## Ga3Al2P4Sb (R3m), -2.25% biaxial strain in the (11-20) plane
SevenNet-0 (machine-learned potential) results
volume per atom: 21.7 Å³/atom